DFT results

FeZrF₆ (space group P-1, triclinic); r2SCAN+U; electron mass (at 8° from [101]): 4.5 m_e; electron mass (at 12° from [10−1]): 13 m_e
PuOCl₄ (space group I4/m, tetragonal); r2SCAN+rVV10; electron mass (in the ab plane): 9.7 m_e; electron mass (along c): 5.2 m_e
NaSr₃OsO₆ (space group R-3c, rhombohedral); r²SCAN; electron mass (in the ab plane): 5.2 m_e; electron mass (along c): 5.4 m_e
Sr2CoSbO6 (space group P21/c); r2SCAN+U; electron mass (at 2° from the normal to the ab plane): 5.4 m_e; electron mass (along b): 24 m_e; electron mass (at 2° from a): 32 m_e
C₁₈H₁₅ClN₂O₂ (space group P-1, triclinic); r2SCAN+rVV10; electron mass (at 12° from c): 4.4 m_e; electron mass (at 15° from the normal to the ac plane): 12 m_e
Mn3SnCl8 (space group R-3m); r2SCAN+U+rVV10; electron mass (in the ab plane): 2.3 m_e
Cd₂PaPuO₈ (space group Cmmm, orthorhombic); r²SCAN; electron mass (along c): 17 m_e; electron mass (along a): 32 m_e; electron mass (along b): 34 m_e
Tl4Ce3NpS8 (space group R-3m); r2SCAN+rVV10; electron mass (in the ab plane): 7.7 m_e; electron mass (along c): 6.1 m_e
ZrTeS₄ (space group C2/m, monoclinic); r2SCAN+rVV10; electron mass (along b): 0.21 m_e; electron mass (at 9° from the normal to the ab plane): 0.81 m_e; electron mass (at 9° from a): 2.2 m_e
C₃₀H₁₄CuF₈O₄ (space group P-1, triclinic); r2SCAN+rVV10; electron mass (along [1−10]): 17 m_e
MgCrP₂O₇ (space group P2₁/c, monoclinic); r2SCAN+U; electron mass (along b): 6.4 m_e
Na₂SrMnV₂O₈ (space group P2₁/c, monoclinic); r2SCAN+U; electron mass (along c): 5.5 m_e; electron mass (along b): 9.1 m_e
Zn(H2SO4)2(HSO4)2 (space group P21/c); r2SCAN+rVV10; electron mass (at 16° from a): 0.57 m_e; electron mass (along b): 0.60 m_e; electron mass (at 16° from the normal to the ab plane): 0.63 m_e
BeO (space group P6₃/m, hexagonal); r²SCAN; electron mass (in the ab plane): 0.67 m_e; electron mass (along c): 0.66 m_e
La₆NiGe₂S₁₄ (space group P3, trigonal); r²SCAN; electron mass (in the ab plane): 14 m_e; electron mass (along c): 4.5 m_e
Tl₂HgNpBr₆ (space group R3, rhombohedral); r2SCAN+rVV10; electron mass (in the ab plane): 22 m_e
KBe₂PH₂ (space group Cmcm, orthorhombic); r²SCAN; electron mass (along a): 0.39 m_e; electron mass (along b): 0.73 m_e; electron mass (along c): 1.1 m_e
Rb₂CeAu₂Se₄ (space group C2/m, monoclinic); r2SCAN+rVV10; electron mass (along b): 6.6 m_e
LiPdGaF₆ (space group P-31c, trigonal); r²SCAN; electron mass (in the ab plane): 24 m_e
SrFeO₃ (space group P2₁/m, monoclinic); r2SCAN+U; electron mass (along b): 0.41 m_e; electron mass (at 10° from the normal to the bc plane): 4.3 m_e; electron mass (at 10° from c): 13 m_e
BaPd(PO₄)₂ (space group R-3, rhombohedral); r²SCAN; electron mass (in the ab plane): 6.9 m_e; electron mass (along c): 10 m_e
Na₄MoO₅ (space group P-1, triclinic); r²SCAN; electron mass (at 28° from the normal to the bc plane): 9.8 m_e; electron mass (at 7° from [01−1]): 16 m_e
Cs3LaAc2O6 (space group C2/m); r²SCAN; electron mass (along b): 0.50 m_e; electron mass (at 2° from a): 0.51 m_e; electron mass (at 2° from the normal to the ab plane): 0.70 m_e
CaNbVO₆ (space group P-31c, trigonal); r²SCAN; electron mass (in the ab plane): 4.7 m_e; electron mass (along c): 32 m_e
KSbSe₂ (space group P-1, triclinic); r2SCAN+rVV10; electron mass (at 5° from a): 0.20 m_e; electron mass (at 10° from the normal to the ab plane): 2.8 m_e; electron mass (at 18° from b): 7.9 m_e
chalcopyrite AgGaSe₂; r2SCAN+rVV10; electron mass (in the ab plane): 0.11 m_e; electron mass (along c): 0.10 m_e
LaAlTe3 (space group C2/m); r2SCAN+rVV10; electron mass (along b): 0.52 m_e; electron mass (at 18° from [10−1]): 0.72 m_e; electron mass (at 34° from [101]): 0.92 m_e
LiNpTi₂O₈ (space group C2/m, monoclinic); r²SCAN; electron mass (along a): 32 m_e
RbAuTe (space group Pmma); r2SCAN+rVV10; electron mass (along a): 0.20 m_e; electron mass (along b): 0.86 m_e; electron mass (along c): 0.87 m_e
BiMnPaO6 (space group P312); r2SCAN+U; electron mass (in the ab plane): 6.9 m_e; electron mass (along c): 3.6 m_e
TbDyI₆ (space group C2, monoclinic); r2SCAN+rVV10; electron mass (along b): 0.58 m_e; electron mass (at 10° from [101]): 0.72 m_e; electron mass (at 10° from [10−1]): 1.5 m_e
Yb(O2)F2 (space group C2/m); r2SCAN+rVV10; electron mass (at 16° from the normal to the ab plane): 2.5 m_e; electron mass (along b): 21 m_e